Within PBE0, monoclinic Ti2CaF10 (space group P21/m) is found to have a theoretical least direct gap of 7.33 eV and a density of 2.63 g/cm³.

Within HSE, Y6CrGe2S14 (space group P1) is found to have a theoretical least direct gap of 1.88 eV.

lanthanum orthoferrite (LaFeO3) was studied in r2SCAN+U, where its theoretical least direct gap equals 2.69 eV and its theoretical band gap with spin-orbit coupling equals 2.68 eV.

Within HSE, Ca4Bi2O (space group I4/mmm) is found to have a theoretical least direct gap of 1.73 eV.